crystal  symmetry  system  method  remark  ρλ product along [001] [10⁻¹⁶ Ω m²]
tetragonal BaPdGa  P4/nmm  -  r2SCAN meta-GGA  -  30.14
hexagonal ZrCuAl  P6$_{3}$/mmc  -  r2SCAN meta-GGA  -  10.85
Ti2ZnGa3  R-3m  on the lattice of Zr2ZnGa3  DFT (PBEsol)  -  24.04
trigonal SnGe  P$\bar{3}$m1  external pressure of 4 GPa  r2SCAN meta-GGA  doubtful  67.91
tetragonal TaAgGa  P4/nmm  with the lattice vectors of VAgGa  r2SCAN meta-GGA  -  39.45
hexagonal Pd$_{2}$Cu$_{3}$In  P$\bar{6}$2m  with the lattice vectors of Au$_{2}$Cu$_{3}$In  r2SCAN meta-GGA  -  12.18
tetragonal Zn$_{2}$MgAl$_{2}$  I4/mmm  -  DFT (PBEsol)  -  24.32
tetragonal SrCdAgSn$_{2}$  I$\bar{4}$m2  -  r2SCAN meta-GGA  -  31.24
PtCdAgZn  P4mm  on the lattice of PtAuAgZn  DFT (PBEsol)  -  10.21
tetragonal SrAuPdSi$_{2}$  I$\bar{4}$m2  -  r2SCAN meta-GGA  -  10.93
tetragonal CaCuSi$_{3}$  I4mm  -  r2SCAN meta-GGA  -  53.50
Sc2HfPt2  P-3m1  -  r2SCAN meta-GGA  -  26.73
tetragonal Rh$_{2}$AlB$_{2}$  I4/mmm  -  r2SCAN meta-GGA  -  31.51
tetragonal TiCo$_{2}$Al$_{3}$  P4/mmm  -  r2SCAN meta-GGA  -  16.10
tetragonal AgGa$_{2}$Ge  P4/mmm  with the lattice vectors of MgGa$_{2}$Ge  DFT (PBEsol)  -  7.568
hexagonal scandium monoantimonide  P6$_{3}$/mmc  -  DFT (PBEsol)  -  54.14
tetragonal TaNbNi$_{2}$  P4/mmm  -  r2SCAN meta-GGA  -  6.288
YPdZnGe2  I-4m2  -  r2SCAN meta-GGA  -  24.16
Ga3NAs2  P3m1  -  DFT (PBEsol)  -  135.1
tetragonal Zr$_{4}$IrGa  I422  -  r2SCAN meta-GGA  -  8.563
PdNiSn4  P4/mmm  on the lattice of PdAuSn4  r2SCAN meta-GGA  -  14.94
trigonal RuCoNiAl$_{3}$  P3m1  -  r2SCAN meta-GGA  -  16.24
AlB2-type HfB2  P6/mmm  -  DFT (PBEsol)  -  23.12
AlB2-type ScZn$_{2}$  -  -  r2SCAN meta-GGA  -  6.778